TaBa₂O₄ (I4/mmm, tetragonal)
functional: HISS
calculated E_gap: 0.00 eV

InSc₂N₃ (001) surface (P4/nmm, tetragonal), film 13.6 angstroms in thickness
functional: r²SCAN
electron affinity χ: 3.65 eV